K5MnZrNbO5F6(100) slab in P-421m | r2SCAN+rVV10 | surface energy per unit area: 0.82 J/m^2
BPH6(010) slab in Pmn21 | r2SCAN+rVV10 | surface energy per unit area: 0.11 J/m^2
Gd2TiO5(010) slab in Pnma | DFT-r2SCAN | surface energy per unit area: 1.09 J/m^2
Fe2WO6(110) slab in P42/mnm | r2SCAN+U | surface energy per unit area: 0.73 J/m^2